First-principles data

rhombohedral GaF$_3$, Mg-for-Ga substitution (MgGa), at the defect's most favorable μ limit by r2SCAN with HSE06 band edges (remark: further charges may be stable) => formation energy with Fermi level in mid gap 0.26 eV
rhombohedral Na$_4$CrIr$_3$S$_8$ in R-3m, #166 by r2SCAN meta-GGA => field gradient Vzz (Ir) 8.49 ×10²¹ V/m², field gradient's asymmetry (Ir) 0.95